{"formula": "Ta4CN3 (11-20)", "sg": "#187", "case": "4.4 Å thin film", "xc": "r2SCAN meta-GGA", "mean NN distance [Å]": 2.096, "geometric slab thickness excluding atomic radii [Å]": 2.781, "minimum interatomic distance [Å]": 2.043}
{"formula": "Y2PdAuAl4 (010)", "sg": "#38", "case": "4.3 Å thin film", "xc": "r2SCAN meta-GGA", "mean NN distance [Å]": 2.684, "geometric slab thickness excluding atomic radii [Å]": 2.367, "minimum interatomic distance [Å]": 2.573}
{"formula": "VPd2Au (11-20)", "sg": "#160", "case": "4.1 Å thin film", "xc": "r2SCAN meta-GGA", "mean NN distance [Å]": 2.541, "geometric slab thickness excluding atomic radii [Å]": 2.828, "minimum interatomic distance [Å]": 2.171}
{"formula": "Ag3Zn3Ga2 (010)", "sg": "#12", "case": "6.8 Å thin film", "xc": "r2SCAN meta-GGA", "mean NN distance [Å]": 2.583, "geometric slab thickness excluding atomic radii [Å]": 5.338, "minimum interatomic distance [Å]": 2.514}
{"formula": "uranium(IV) oxysulfide (100)", "sg": "#129", "case": "5.6 Å thin film", "xc": "DFT (PBEsol)", "mean NN distance [Å]": 2.379, "geometric slab thickness excluding atomic radii [Å]": 5.288, "minimum interatomic distance [Å]": 2.108}
{"formula": "SrCo2Sb2 (101)", "sg": "#139", "case": "12.0 Å thin film", "xc": "r2SCAN meta-GGA", "mean NN distance [Å]": 2.651, "geometric slab thickness excluding atomic radii [Å]": 11.69, "minimum interatomic distance [Å]": 2.490}
{"formula": "Mn2Ni4Zn3 (110)", "sg": "#12", "case": "9.9 Å thin film", "xc": "DFT (PBEsol)", "mean NN distance [Å]": 2.421, "geometric slab thickness excluding atomic radii [Å]": 8.798, "minimum interatomic distance [Å]": 2.317}
{"formula": "Sr3RhIn3Sn2 (10-10)", "sg": "#189", "case": "20.0 Å thin film", "xc": "r2SCAN meta-GGA", "mean NN distance [Å]": 3.017, "geometric slab thickness excluding atomic radii [Å]": 18.72, "minimum interatomic distance [Å]": 2.937}
{"formula": "AlSCl", "sg": "#156", "case": "two-dimensional structure, 1 monolayer", "xc": "HSE06+D3", "mean NN distance [Å]": 2.144, "geometric thickness (center to center of the outermost atoms) [Å]": 3.040, "a [Å]": 3.623}
{"formula": "Rb2NaIrBr6 (10-10)", "sg": "#164", "case": "12.7 Å thin film", "xc": "HSE06 hybrid DFT", "mean NN distance [Å]": 2.741, "geometric slab thickness excluding atomic radii [Å]": 10.65, "minimum interatomic distance [Å]": 2.503}
{"formula": "LiYI4", "sg": "#10", "case": "two-dimensional structure, 2 ML", "xc": "HSE06+D3", "mean NN distance [Å]": 3.000, "geometric thickness (center to center of the outermost atoms) [Å]": 10.78, "average interlayer spacing [Å]": 7.200}
{"formula": "ZrRhAs (10-10)", "sg": "#189", "case": "17.2 Å thin film", "xc": "DFT (PBEsol)", "remark": "doubtful: the cell's symmetry or starting geometry may have kept it from a lower structure", "mean NN distance [Å]": 2.568, "geometric slab thickness excluding atomic radii [Å]": 15.81, "minimum interatomic distance [Å]": 2.469}
{"formula": "Ni4Zn (101)", "sg": "#87", "case": "8.9 Å thin film", "xc": "r2SCAN meta-GGA", "mean NN distance [Å]": 2.393, "geometric slab thickness excluding atomic radii [Å]": 7.984, "minimum interatomic distance [Å]": 2.347}
{"formula": "YTaN2O (110)", "sg": "#26", "case": "6.3 Å thin film", "xc": "HSE06 hybrid DFT", "mean NN distance [Å]": 1.997, "geometric slab thickness excluding atomic radii [Å]": 6.578, "minimum interatomic distance [Å]": 1.852}
{"formula": "V5Ni (010)", "sg": "#65", "case": "18.1 Å thin film", "xc": "r2SCAN meta-GGA", "mean NN distance [Å]": 2.466, "geometric slab thickness excluding atomic radii [Å]": 15.96, "minimum interatomic distance [Å]": 2.419}
{"formula": "Sc2Zn (100)", "sg": "#62", "case": "12.3 Å thin film", "xc": "r2SCAN meta-GGA", "mean NN distance [Å]": 2.776, "geometric slab thickness excluding atomic radii [Å]": 11.95, "minimum interatomic distance [Å]": 2.701}